Calculated properties

pristine Cu(100) slab, band of the rock of CH3 bonded to N (the 3rd highest in wavenumber of 4 such; one mode per cell) at the reacting site after the step SiMe3(NMe2) → SiMe3* + NMe2*, 1.0 nm² surface cell
functional: r²SCAN+rVV10
remark: such values missed their lab check in r2SCAN+rVV10; the product may have lower forms
wave number (harmonic): 1096 cm-1
vibrational wavenumber in the harmonic approximation with hydrogen exchanged for deuterium: 836 cm-1

ZrHfO4 [Pc, #7], defect pair of a Sr-for-Hf substitution and a Ta-for-Hf substitution, polar orthorhombic phase, Hf and Zr in alternate (001) planes, charge -2, spin 1/2, about C1 symmetry, nucleus: Zr with 7 O at 2.07 to 2.23 Å, 3.44 Å from the atom with the most spin
functional: r²SCAN on HSE06 geometries
remark: hardly checked against measurements for such a metal; the isotropic part is numerically unsure by about 3 MHz; the isotropic part lacks core polarization; in a test radical the isotropic part was over 25% off the all-electron value
⁹¹Zr Fermi contact term A_iso: -7.98 MHz

c-BN:S (F-43m) with S_N on 1.56% of N sites, 1.3×10²¹ cm⁻³, periodic charge-neutral doping, pristine r2SCAN lattice constants, SOC not included
functional: LAK on r²SCAN geometries
remark: the same calculation in HSE06 missed its lab check
Fermi level position with respect to the valence band edge (E_F − E_v): 5.799 eV
electron Drude effective mass: 0.442 m₀
unscreened plasma frequency: 2.04 eV

elementary step Ti(C6H6)2* → Ti(C6H6)* + C6H6* on the Si-terminated C54-TiSi2(111) slab bearing 8.8 additional Si adatoms per nm², supercell area of 1.82 nm²
functional: harmonic transition-state theory on optB88-vdW//rev-vdW-DF2
remark: the same calculation in rev-vdW-DF2 missed its lab check on clean surfaces' barriers; the search may have missed a lower arrangement of the layer; DFT didn't follow the whole path; may be too fast, as any rise to the separated fragments isn't counted
lg(k_fwd/s⁻¹) at 200 °C: 6.8
lg(k_fwd/s⁻¹) at 300 °C: 8.2
lg(k_fwd/s⁻¹) at 400 °C: 9.2
log10 of the probability of reaction per surface impingement from the gas at 300 °C: 0.0